At the transition-state theory on r2SCAN+rVV10 level, the reaction N-AlMe(OiPr)* + NH3 → N-Al(NH2)(OiPr)* + CH4 (co-reactant's ligand exchange; following N-H* + AlMe2(OiPr) → N-AlMe(OiPr)* + CH4; the grafted Al is bonded to one N and two NH2 of the surface) on β-Si3N4(0001) with 6.0 NH2 and 6.0 NH per nm² (1.50 nm² cell) (remark: this method missed its lab check on barriers; a lower path may exist) shows a log10 of the rate constant of crossing the barrier in s⁻¹ (from the adsorbed state, 300 °C) of 3.7 and a log10 of the rate constant of crossing the barrier in s⁻¹ (from the adsorbed state, 400 °C) of 5.1.